First-principles data

## alpha-PbO2-type SnO₂ [Pbcn, orthorhombic]
r2SCAN+D3(BJ)-ATM results
remark: doubtful: it includes the strain energy of another functional's geometry
E_f: -1.90 eV/atom
experiment: SnO2 (tetragonal, P42/mnm): formation enthalpy -577.6 kJ/mol, or -1.995 eV/atom (298.15 K)

## Ba₃As₂Bi [P6̄2m, hexagonal]
r2SCAN results
E_f: -1.20 eV/atom

## Al₇As₂Sb₅ [R3m, rhombohedral]
WC results
remark: doubtful: it includes the strain energy of another functional's geometry
E_f: -0.20 eV/atom

## Zn₂CuAg [P4/mmm, tetragonal]
PET-OMAD-S (machine-learned potential) results
E_f: -0.09 eV/atom

## Al₇Sb [P6̄m2, hexagonal]
PBEsol results
E_f: 0.12 eV/atom

## BaSrPCl [R3m]
r2SCAN results
E_f: -1.94 eV/atom

## ZrTi2S2Se4 [C2]
rVV10 results
E_f: -1.27 eV/atom

## PdTa₂ [P4/nmm, tetragonal]
rev-vdW-DF2 results
remark: doubtful: it includes the strain energy of another functional's geometry
E_f: -0.27 eV/atom

## IrTi [Pnma, orthorhombic]
vdW-DF-cx results
E_f: -0.80 eV/atom

## Ga₂K₂S₂TeSe [Pm, monoclinic]
r2SCAN results
E_f: -0.90 eV/atom

## RuAuF6 [R-3]
RPA@r2SCAN results
remark: not the ground state
E_f: -1.28 eV/atom

## La4O4BrClI2 [I4mm]
HSE06 results
E_f: -3.13 eV/atom

## In2CuSn [Pm]
PBEsol results
E_f: 0.05 eV/atom

## Nb4Si3GeS4 [I-42m]
r2SCAN+rVV10 results
E_f: -0.83 eV/atom

## V₃NbCN₃ [P3m1, trigonal]
HSE06 results
E_f: -0.96 eV/atom

## Mn3Ge [Fm-3m]
RPA@PBEsol results
remark: doubtful: it includes the strain energy of another functional's geometry
E_f: -0.07 eV/atom